DFT results

r2SCAN meta-GGA run on La6PtAg5 (Cmmm, orthorhombic) finished: real part ε1 of the complex permittivity for 633 nm light = -1.7, imaginary part of the dielectric function at 633 nm = 13
r2SCAN meta-GGA run on Ba3Ag2In3 (C2/m, monoclinic) finished: real part ε1 of the complex permittivity for 633 nm light = -7.0, imaginary part of the dielectric function at 633 nm = 11
r2SCAN meta-GGA run on La5Cu4Ag (P4/mmm, tetragonal) finished: real part ε1 of the complex permittivity for 633 nm light = -2.4, imaginary part of the dielectric function at 633 nm = 14
r2SCAN meta-GGA run on CaSc (P4/nmm, tetragonal) finished: real part ε1 of the complex permittivity for 633 nm light = -10, imaginary part of the dielectric function at 633 nm = 11
r2SCAN meta-GGA run on FeCoAl12 (Amm2) finished: real part ε1 of the complex permittivity for 633 nm light = -5.0, imaginary part of the dielectric function at 633 nm = 41
r2SCAN meta-GGA run on Ba2Pd4GaSb3 (P-4m2, tetragonal) finished: real part ε1 of the complex permittivity for 633 nm light = -5.4, imaginary part of the dielectric function at 633 nm = 8.7
r2SCAN meta-GGA run on ScRu3Ga4 (Pmma, orthorhombic) finished: real part ε1 of the complex permittivity for 633 nm light = 3.9, imaginary part of the dielectric function at 633 nm = 22
r2SCAN meta-GGA run on YTiIr2Ga (I-4m2) finished: real part ε1 of the complex permittivity for 633 nm light = 11, imaginary part of the dielectric function at 633 nm = 16
r2SCAN meta-GGA run on La3Ni2Zn4 (C2/m, monoclinic) finished: real part ε1 of the complex permittivity for 633 nm light = -7.6, imaginary part of the dielectric function at 633 nm = 15
r2SCAN meta-GGA run on Fe6RhIr (P4/mmm, tetragonal) finished: real part ε1 of the complex permittivity for 633 nm light = -4.7, imaginary part of the dielectric function at 633 nm = 25
r2SCAN meta-GGA run on Y3Pt5Cu2 (P4/mbm, tetragonal) finished: real part ε1 of the complex permittivity for 633 nm light = -7.6, imaginary part of the dielectric function at 633 nm = 18
r2SCAN meta-GGA run on Ti3NiO (Cmcm, orthorhombic) finished: real part ε1 of the complex permittivity for 633 nm light = -2.7, imaginary part of the dielectric function at 633 nm = 22
r2SCAN meta-GGA run on MnNi3Zn2 (P4/mmm, tetragonal) finished: real part ε1 of the complex permittivity for 633 nm light = -5.8, imaginary part of the dielectric function at 633 nm = 15
r2SCAN meta-GGA run on V3SiC2 (P63/mmc) finished: real part ε1 of the complex permittivity for 633 nm light = 0.87, imaginary part of the dielectric function at 633 nm = 13
r2SCAN meta-GGA run on Ca2Ag2Zn3 (C2/m, monoclinic) finished: real part ε1 of the complex permittivity for 633 nm light = -15, imaginary part of the dielectric function at 633 nm = 11
r2SCAN meta-GGA run on Y2Rh5ZnGe2 (P4/mbm) finished: real part ε1 of the complex permittivity for 633 nm light = -2.6, imaginary part of the dielectric function at 633 nm = 22
r2SCAN meta-GGA run on NiAgZn6 (P4/mmm, tetragonal) finished: real part ε1 of the complex permittivity for 633 nm light = -12, imaginary part of the dielectric function at 633 nm = 21
r2SCAN meta-GGA run on Zr2IrGa (P2_1/m, monoclinic) finished: real part ε1 of the complex permittivity for 633 nm light = 3.1, imaginary part of the dielectric function at 633 nm = 22
r2SCAN meta-GGA run on Ca2PdCu4Ge3 (P-4m2, tetragonal) finished: real part ε1 of the complex permittivity for 633 nm light = -9.6, imaginary part of the dielectric function at 633 nm = 13
r2SCAN meta-GGA run on SrCu2Ga (P6_3/mmc, hexagonal) finished: real part ε1 of the complex permittivity for 633 nm light = -6.0, imaginary part of the dielectric function at 633 nm = 7.3
r2SCAN meta-GGA run on Sc3Ir2Zn (Cmmm, orthorhombic) finished: real part ε1 of the complex permittivity for 633 nm light = -3.6, imaginary part of the dielectric function at 633 nm = 17
r²SCAN+rVV10 run on SrSn2Bi (P4/mmm) finished: real part ε1 of the complex permittivity for 633 nm light = -24, imaginary part of the dielectric function at 633 nm = 18
r2SCAN meta-GGA run on Ta2NiP (Amm2, orthorhombic) finished: real part ε1 of the complex permittivity for 633 nm light = 7.8, imaginary part of the dielectric function at 633 nm = 26
r²SCAN+rVV10 run on CaInGaBi (Pmmm) finished: real part ε1 of the complex permittivity for 633 nm light = -18, imaginary part of the dielectric function at 633 nm = 20